DFT results

## monoclinic Sc5Al3N8 (scandium aluminum nitride) (C2/m)
PET-OMat-S (machine-learned potential) results
bulk modulus: 208 GPa

## monoclinic HfNbN2 (hafnium niobium nitride) (C2)
DFT (PBEsol) results
E_f: -1.62 eV per atom

## MgZnAl4O8 (F-43m)
DFT (PBEsol) results
remark: doubtful
harmonic average of the effective mass of holes over crystal directions: 1.073 mₑ

## orthorhombic Cd2Hg2SeSTe2 (Pmm2)
PBE+D4 results
volume per atom: 31.2 Å³/atom

## 211 MAX phase Zr2AlC
DFT (PBEsol) results
E_f: -0.72 eV per atom

## BiSbSeTe2 (P2/m)
DFT (r2SCAN) results
remark: doubtful: it includes the strain energy of another functional's geometry
energy difference ΔE with respect to the P21/m ordered configuration: 0.322 meV atom⁻¹

## Ga5AlAs6 (P3m1), +1.6% uniaxial strain along [1-100]
DFT (PBEsol) results
remark: doubtful: the gap is so narrow that the bands may be crossed or inverted
calculated smallest valence-to-conduction band gap at the same k-point: 0.094 eV

## monoclinic CdZnSeTe (Pm), (001) biaxial strain, ε∥ = +2%, ε⊥ = 0
DFT (PBE) results
mean nearest-neighbour distance: 2.630 Å
shortest bond length from Se to its first coordination sphere: 2.507 Å
longest center-to-vertex distance in the Se coordination polyhedron: 2.718 Å

## zincblende GaP
hybrid DFT (HSE06) results
calculated band gap: 2.32 eV
experiment: band gap 2.24 eV (300 K)

## tetragonal Ca2ZrRuO6 (calcium zirconium ruthenium oxide) (P4/mmm)
DFT (PBEsol) results
volume per atom: 12.7 Å³/atom

## monoclinic Sn2GeSi5 (Pm), (100) plane strained biaxially by +4.5%
SevenNet-l3i5 (machine-learned potential) results
volume per atom: 25.5 Å³/atom

## triclinic HfPbSi2N4O2 (P1)
LDA+U results
conduction-band effective mass: 0.88 mₑ